Calculated properties

| Formula | Space group | Case | Functional | Remark | Result |
|---|---|---|---|---|---|
| wurtzite AlN | P63mc | Ge on Al's site next to Zn on Al's site, in its lowest form at each charge | r2SCAN | not checked against measurements | lowest principal value of the force dipole tensor at defect charge q = +1, Fermi level at the top of the valence band (positive when it dilates the crystal) 3.2 eV; intermediate principal component of the defect elastic dipole in charge state +1, Fermi energy at the valence-band maximum, positive for a defect that expands the host 3.8 eV; largest principal value of the elastic dipole tensor in charge state +1 with the Fermi level at the VBM (positive for lattice expansion) 8.1 eV |
| 3C-SiC | F-43m | interstitial Zr, in the lowest form on its migration path | PBEsol | a rival form or path lies close; not checked against measurements | lowest principal value of the force dipole tensor at defect charge q = +2, Fermi level at the top of the valence band (positive when it dilates the crystal) 19.7 eV; intermediate principal component of the defect elastic dipole in charge state +2, Fermi energy at the valence-band maximum, positive for a defect that expands the host 25.0 eV; largest principal value of the elastic dipole tensor in charge state +2 with the Fermi level at the VBM (positive for lattice expansion) 32.2 eV |
| beta-Ga2O3 | - | (N_O + Ga_i) complex, in its lowest form at each charge | HSE06 | not checked against measurements | lowest principal value of the force dipole tensor at defect charge q = +2, Fermi level at the top of the valence band (positive when it dilates the crystal) 13.4 eV; intermediate principal component of the defect elastic dipole in charge state +2, Fermi energy at the valence-band maximum, positive for a defect that expands the host 19.7 eV; largest principal value of the elastic dipole tensor in charge state +2 with the Fermi level at the VBM (positive for lattice expansion) 22.4 eV |
| monoclinic HfO2 | P21/c | Mg on Hf's site next to Sn on Hf's site, in its lowest form at each charge | DD-r²SCAN | the pair may not be bound; not checked against measurements | lowest principal value of the force dipole tensor at defect charge q = -4, Fermi level at the top of the valence band (positive when it dilates the crystal) 14.7 eV; intermediate principal component of the defect elastic dipole in charge state -4, Fermi energy at the valence-band maximum, positive for a defect that expands the host 20.1 eV; largest principal value of the elastic dipole tensor in charge state -4 with the Fermi level at the VBM (positive for lattice expansion) 40.3 eV |
| cubic Y2O3 | Ia-3 | (Ca_Y + Si_Y) complex, in its lowest form at each charge | HSE06 | the pair may not be bound; not checked against measurements | lowest principal value of the force dipole tensor at defect charge q = -2, Fermi level at the top of the valence band (positive when it dilates the crystal) -2.6 eV; intermediate principal component of the defect elastic dipole in charge state -2, Fermi energy at the valence-band maximum, positive for a defect that expands the host -0.5 eV; largest principal value of the elastic dipole tensor in charge state -2 with the Fermi level at the VBM (positive for lattice expansion) 15.1 eV |
| InP | - | (Mg_In + P_In) complex, in its lowest form at each charge | DD-r²SCAN | - | lowest principal value of the force dipole tensor at defect charge q = +1, Fermi level at the top of the valence band (positive when it dilates the crystal) -8.4 eV; intermediate principal component of the defect elastic dipole in charge state +1, Fermi energy at the valence-band maximum, positive for a defect that expands the host -8.0 eV; largest principal value of the elastic dipole tensor in charge state +1 with the Fermi level at the VBM (positive for lattice expansion) -7.2 eV |
| GaN | - | (Li_Ga + S_N) complex, in its lowest form at each charge | DD-r²SCAN | not checked against measurements | lowest principal value of the force dipole tensor at defect charge q = +1, Fermi level at the top of the valence band (positive when it dilates the crystal) 10.3 eV; intermediate principal component of the defect elastic dipole in charge state +1, Fermi energy at the valence-band maximum, positive for a defect that expands the host 18.9 eV; largest principal value of the elastic dipole tensor in charge state +1 with the Fermi level at the VBM (positive for lattice expansion) 20.4 eV |
| GaAs | - | (Cu_Ga + Li_i) complex, in its lowest form at each charge | DD-r²SCAN | - | lowest eigenvalue of the elastic dipole tensor in charge state 0 (positive for lattice expansion) -3.6 eV; intermediate principal elastic dipole component, charge 0 (sign convention: positive = expansive) 2.7 eV; highest principal component of the elastic dipole tensor, P_max (charge state 0, positive for expansion of the host) 2.8 eV |
| α-Al2O3 | - | (Ca_Al + V_O) complex, in its lowest form at each charge | DD-r²SCAN | not checked against measurements | lowest principal value of the force dipole tensor at defect charge q = +1, Fermi level at the top of the valence band (positive when it dilates the crystal) 10.4 eV; intermediate principal component of the defect elastic dipole in charge state +1, Fermi energy at the valence-band maximum, positive for a defect that expands the host 16.0 eV; largest principal value of the elastic dipole tensor in charge state +1 with the Fermi level at the VBM (positive for lattice expansion) 21.5 eV |
| HfZrO4 | Pc | C on O's site next to Mg on Hf's site, an ordered alloy, in its lowest form at each charge | DD-r²SCAN | the supercell may bias an open shell's anisotropy; not checked against measurements | lowest principal value of the force dipole tensor at defect charge q = -1, Fermi level at the top of the valence band (positive when it dilates the crystal) -2.4 eV; intermediate principal component of the defect elastic dipole in charge state -1, Fermi energy at the valence-band maximum, positive for a defect that expands the host 10.9 eV; largest principal value of the elastic dipole tensor in charge state -1 with the Fermi level at the VBM (positive for lattice expansion) 16.3 eV |
| Si | - | (In_Si + Ni_i) complex, in its lowest form at each charge | r2SCAN | - | lowest principal value of the force dipole tensor at defect charge q = +1, Fermi level at the top of the valence band (positive when it dilates the crystal) -0.3 eV; intermediate principal component of the defect elastic dipole in charge state +1, Fermi energy at the valence-band maximum, positive for a defect that expands the host 13.8 eV; largest principal value of the elastic dipole tensor in charge state +1 with the Fermi level at the VBM (positive for lattice expansion) 17.6 eV |
| Si2N2O | Cmc2_1 | point defect Bi_Si, in its lowest form at each charge | DD-r²SCAN | the supercell may bias an open shell's anisotropy; not checked against measurements | lowest eigenvalue of the elastic dipole tensor in charge state 0 (positive for lattice expansion) 6.5 eV; intermediate principal elastic dipole component, charge 0 (sign convention: positive = expansive) 10.1 eV; highest principal component of the elastic dipole tensor, P_max (charge state 0, positive for expansion of the host) 22.6 eV |
| rutile GeO2 | P42/mnm | Os on Ge's site, in its lowest form at each charge | HSE06 | not checked against measurements | lowest principal value of the force dipole tensor at defect charge q = +2, Fermi level at the top of the valence band (positive when it dilates the crystal) 5.2 eV; intermediate principal component of the defect elastic dipole in charge state +2, Fermi energy at the valence-band maximum, positive for a defect that expands the host 6.6 eV; largest principal value of the elastic dipole tensor in charge state +2 with the Fermi level at the VBM (positive for lattice expansion) 15.6 eV |
| Ge | - | (As_Ge + Ga_Ge) complex, in its lowest form at each charge | HSE06 | - | lowest eigenvalue of the elastic dipole tensor in charge state 0 (positive for lattice expansion) 0.5 eV; intermediate principal elastic dipole component, charge 0 (sign convention: positive = expansive) 0.8 eV; highest principal component of the elastic dipole tensor, P_max (charge state 0, positive for expansion of the host) 0.8 eV |
| fluorite CaF2 | - | (O_F + O_F) complex, in its lowest form at each charge | HSE06 | not checked against measurements | lowest eigenvalue of the elastic dipole tensor in charge state 0 (positive for lattice expansion) -4.4 eV; intermediate principal elastic dipole component, charge 0 (sign convention: positive = expansive) 2.9 eV; highest principal component of the elastic dipole tensor, P_max (charge state 0, positive for expansion of the host) 7.3 eV |
| baddeleyite (ZrO2) | - | (Ga_Zr + La_Zr) complex, in its lowest form at each charge | DD-r²SCAN | not checked against measurements | lowest principal value of the force dipole tensor at defect charge q = -2, Fermi level at the top of the valence band (positive when it dilates the crystal) 4.2 eV; intermediate principal component of the defect elastic dipole in charge state -2, Fermi energy at the valence-band maximum, positive for a defect that expands the host 11.7 eV; largest principal value of the elastic dipole tensor in charge state -2 with the Fermi level at the VBM (positive for lattice expansion) 27.4 eV |